Calculated properties

PBEsol gives YZrP$_{2}$ [R-3m] a frequency of the lowest Γ-point optical mode (negative values denote imaginary frequencies) of 148.8 1/cm.

PBEsol+D3 predicts that La$_{2}$AuSi [Pmmm] has a mean density of states in a window of roughly ±0.2 eV centred on E$_{F}$ of 0.700 states/eV per atom and a mean magnitude of the group velocity on the Fermi surface of 3.684 10⁵ m/s.